Calculated properties

Ag4Pt (R-3m) was studied in PBEsol, where its calculated density equals 12.88 g cm⁻³, its average nearest-neighbor distance equals 2.817 Å, its unit-cell parameter a equals 2.817 Å, its cell length c equals 35.24 Å and its mean bond length between the Pt site and its 12 nearest neighbours equals 2.826 Å. Within r2SCAN, Ru6HfGe4 (P-6m2) is found to have a calculated density of 10.81 g cm⁻³, an average nearest-neighbor distance of 2.495 Å, a unit-cell parameter a of 7.084 Å, a cell length c of 3.801 Å and an average distance from the Ru site to the atoms in its nearest-neighbour shell of 2.638 Å. V6AgSe8 (R-3) was studied in r2SCAN, where its calculated density equals 6.022 g cm⁻³, its average nearest-neighbor distance equals 2.447 Å, its unit-cell parameter a equals 9.435 Å, its cell length c equals 11.22 Å and its mean bond length between the V site and its 9 nearest neighbours equals 2.617 Å. Within PBEsol, NbMn3Te4 (P-43m) is found to have a calculated density of 5.889 g cm⁻³, an average nearest-neighbor distance of 2.667 Å, a unit-cell parameter a of 6.005 Å and a mean bond length between the Mn site and its 6 nearest neighbours of 2.771 Å. BaLa2Fe (R-3m) was studied in PBEsol, where its calculated density equals 5.756 g cm⁻³, its average nearest-neighbor distance equals 3.042 Å, its unit-cell parameter a equals 4.014 Å, its cell length c equals 29.20 Å and its mean bond length between the Fe site and its 6 nearest neighbours equals 2.718 Å. Sr2NiO2Br2 (I4/mmm) (antiferromagnetic order between adjacent (101) planes) was studied in rev-vdW-DF2, where its calculated density equals 5.161 g cm⁻³ and its average nearest-neighbor distance equals 2.471 Å. CdCoSe2 (P-4m2) was studied in rVV10 (remark: not the ground state), where its calculated density equals 5.636 g cm⁻³, its average nearest-neighbor distance equals 2.639 Å, its unit-cell parameter a equals 4.332 Å, its cell length c equals 5.170 Å and its mean bond length between the Cd site and its 8 nearest neighbours equals 2.851 Å. Within r2SCAN, Y3Co (Cmcm) is found to have a calculated density of 5.136 g cm⁻³, an average nearest-neighbor distance of 2.752 Å, a unit-cell parameter a of 3.661 Å, a lattice parameter b of 12.17 Å, a cell length c of 9.454 Å and a mean bond length between the Co site and its 6 nearest neighbours of 2.770 Å.